Simulation summary

## Pb4CdSe2Te3 (Cm)
TPSSh results
theoretical largest spacing between adjacent energy levels near the Fermi level: 0.965 eV
theoretical HOMO-LUMO energy gap ΔEHL: 0.965 eV

## magnesium cadmium zinc sulfide (MgCdZn₆S₈) (P4̄2m, #111), neutral vacant Zn site (site 2 of 3), 32 atoms/cell
HSE06 results
remark: doubtful: the moment doesn't fit the electron count, so bands are partly filled on this k-mesh
theoretical largest spacing between adjacent energy levels near the Fermi level: 2.420 eV
theoretical HOMO-LUMO energy gap ΔEHL: 0.000 eV
M_tot per cell: 1.734 μ_B
highest spin magnetic moment among all atomic sites: 0.270 μ_B

## scandium copper tin sulfide (ScCuSnS₃) (P2₁/m, #11)
HSE06 results
theoretical largest spacing between adjacent energy levels near the Fermi level: 1.559 eV
theoretical HOMO-LUMO energy gap ΔEHL: 1.559 eV

## sodium scandium bismuth oxide (NaScBi₂O₆) (R3, #146)
HSE06 results
theoretical largest spacing between adjacent energy levels near the Fermi level: 2.157 eV
theoretical HOMO-LUMO energy gap ΔEHL: 1.761 eV

## ScInN2 (Pmma)
B3PW91 results
theoretical largest spacing between adjacent energy levels near the Fermi level: 2.317 eV
theoretical HOMO-LUMO energy gap ΔEHL: 2.317 eV

## chalcopyrite ZnGeAs₂ (I4̄2d, #122), substitutional Ni on the Zn site, 1 in every 8 substituted
HSE06 results
theoretical largest spacing between adjacent energy levels near the Fermi level: 0.465 eV
theoretical HOMO-LUMO energy gap ΔEHL: 0.000 eV
lab value: undoped ZnGeAs2 (I-42d): band gap 1.16 eV (thermal gap, extrapolated to 0 K, conductivity)

## Cs2SrMnBr6 (P-3m1)
PBE0 results
theoretical largest spacing between adjacent energy levels near the Fermi level: 5.237 eV
theoretical HOMO-LUMO energy gap ΔEHL: 5.237 eV
highest spin magnetic moment among all atomic sites: 4.565 μ_B

## Be₄CoAl intermetallic (F4̄3m, #216), neutral Be antisite on the Al site, 48 atoms/cell
r²SCAN+rVV10 results
theoretical largest spacing between adjacent energy levels near the Fermi level: 0.496 eV
theoretical HOMO-LUMO energy gap ΔEHL: 0.000 eV

## indium cadmium gallium fluoride (InCdGaF₆) (P312, #149)
HSE06 results
theoretical largest spacing between adjacent energy levels near the Fermi level: 4.041 eV
theoretical HOMO-LUMO energy gap ΔEHL: 4.041 eV

## Ba2CN2I2 (C2/m), neutral C-on-I antisite, 28-atom cell
DD-r²SCANH results
theoretical largest spacing between adjacent energy levels near the Fermi level: 4.935 eV
theoretical HOMO-LUMO energy gap ΔEHL: 4.935 eV
M_tot per cell: 3 μ_B

## Y₂GeCl₂ (R3̄m, #166), neutral Cl antisite on the Ge site, 35 atoms/cell
LDA results
theoretical largest spacing between adjacent energy levels near the Fermi level: 0.347 eV
theoretical HOMO-LUMO energy gap ΔEHL: 0.000 eV

## BaCuPS₄ (I4̄, #82), neutral vacant P site, 28 atoms/cell
HISS results
theoretical largest spacing between adjacent energy levels near the Fermi level: 2.399 eV
theoretical HOMO-LUMO energy gap ΔEHL: 0.677 eV
M_tot per cell: 1 μ_B
highest spin magnetic moment among all atomic sites: 0.381 μ_B